1. 2H-WSe2 (P63/mmc), Sb on W's site: r²SCAN+rVV10 shortest Sb–Se bond length, q = 0 2.61 Å, displacement of Sb from the lattice site in charge state 0 0.30 Å, shortest Sb–Se bond length, q = -1 2.62 Å, displacement of Sb from the lattice site in charge state -1 0.29 Å, shortest Sb–Se bond length, q = -2 2.66 Å, displacement of Sb from the lattice site in charge state -2 0.18 Å
2. alpha-GeSe (Pnma), Sb on Ge's site: r²SCAN+rVV10 shortest Sb–Se bond length, q = -1 2.64 Å, displacement of Sb from the lattice site in charge state -1 0.90 Å
3. zinc-blende ZnSe (F-43m), Sb on Zn's site: r2SCAN shortest Sb–Se bond length, q = 0 2.68 Å, displacement of Sb from the lattice site in charge state 0 0.90 Å, shortest Sb–Zn bond length, q = -1 2.67 Å, displacement of Sb from the lattice site in charge state -1 1.05 Å
4. 2H-MoSe2 (P63/mmc), Sb on Mo's site: DD-RSH-CAM shortest Sb–Se bond length, q = +1 2.64 Å, displacement of Sb from the lattice site in charge state +1 0.06 Å, shortest Sb–Se bond length, q = 0 2.61 Å, displacement of Sb from the lattice site in charge state 0 0.18 Å, shortest Sb–Se bond length, q = -1 2.61 Å, displacement of Sb from the lattice site in charge state -1 0.23 Å
5. wurtzite cadmium(II) selenide, Sb atom occupying a Se lattice site: r²SCAN+rVV10 shortest Sb–Se bond length, q = +3 2.67 Å, displacement of Sb from the lattice site in charge state +3 2.30 Å, shortest Sb–Cd bond length, q = +1 2.77 Å, displacement of Sb from the lattice site in charge state +1 0.02 Å, shortest Sb–Cd bond length, q = 0 2.71 Å, displacement of Sb from the lattice site in charge state 0 0.06 Å